Computed values

titanium tin selenide Ti2Sn3Se10 [No. 2], Sn-site Al (site 2 of 2), sublattice concentration 1/6 / HSE06+D3(BJ) / N(E) within ~0.4 eV of E_F: 0.252 states/eV per atom
BaSr3Sb2O [No. 107] / PBEsol / computed VBM–CBM gap: 0.7 eV
L10 NbIr, (101) facet, 9.1 Å thin film / PBEsol (remark: doubtful: the cells may differ in a second way, such as a distortion that only some of them made, so their differences needn't come from the stated change) / N(E) within ~0.2 eV of E_F: 0.880 states/eV per atom
ordered Hf0.5Ti0.5As0.5P0.5 [No. 186], neutral vacant Ti site, 32-atom supercell, referenced to the pure elements / HSE06 (remark: doubtful: it includes the strain energy of another functional's geometry) / defect formation energy: 3.4 eV
tungsten molybdenum nitride W5MoN6 [No. 156], neutral vacant W site (site 5 of 5), 48-atom supercell, referenced to the pure elements / optPBE-vdW (remark: doubtful: it includes the strain energy of another functional's geometry) / defect formation energy: 1.3 eV
indium gallium aluminum phosphide In3GaAl3P7 [No. 160], In-site Sn (site 1 of 3), sublattice concentration 1/9 / MACE-MPA-0 (machine-learned potential) / substitutional energy: 0.5 eV
titanium niobium tungsten nitride TiNbWN3 [No. 174], neutral W-on-Ti antisite defect, 36-atom supercell, referenced to the pure elements / r2SCAN / defect formation energy: 3.2 eV
zirconium aluminum silicide Zr2AlSi2 [No. 15] / r2SCAN+SOC / computed VBM–CBM gap: 0.0 eV
calcium zinc phosphide CaZnP [No. 12], (001) facet, 12.5 Å thin film / HSEsol / ionisation energy: 3.1 eV
TiMo5Al2 [R-3m], Zn substituting for Al, 1 in 8 / HSE06 (remark: doubtful: it includes the strain energy of another functional's geometry) / substitutional energy: 1.2 eV
intermetallic Pt2Al3 [No. 164], Al-site Zr (6-fold site), sublattice concentration 1/18 / HSE06 / substitutional energy: 1.2 eV
rubidium potassium mercury telluride RbKHgTe [No. 216], K-site Sr, sublattice concentration 1/8 / r2SCAN+D3(BJ) (remark: doubtful) / net magnetic moment of the simulation cell (spin only): 0.000 μ_B / maximum site-projected spin moment: 0.000 μ_B
BiSBr [P21/m], sheet, 5 layers / rVV10 / EA: 5.3 eV
niobium manganese oxide Nb6Mn3O11 [No. 164], neutral vacant O site (next to 2 Mn and 2 Nb), supercell size: 40 atoms / PBEsol (remark: not the ground state; doubtful: the moment doesn't fit the electron count, so bands are partly filled on this k-mesh) / net magnetic moment of the simulation cell (spin only): 28.88 μ_B / maximum site-projected spin moment: 4.190 μ_B
BaAuAl6 [P4/mmm], neutral Al vacancy (5-fold site), 32-atom cell, from the pure elements / SCAN+rVV10 (remark: doubtful: it includes the strain energy of another functional's geometry) / defect formation energy: 1.6 eV
cerium tin sulfide CeSn3S8 [No. 221] / r2SCAN / ρ_calc: 4.608 g cm⁻³ / mean nearest-neighbour distance: 2.799 Å / unit cell dimension a: 6.473 Å / Ce–neighbour distance averaged over the 8 closest atoms: 2.822 Å / Sn–neighbour distance averaged over the 8 closest atoms: 2.797 Å